First-principles data

Zr₂Ni₂Ga [#65], on the lattice of Ti2Ni2Ga by vdW-DF3-opt2 → density of states within about 0.2 eV of the Fermi level 0.679 states/eV per atom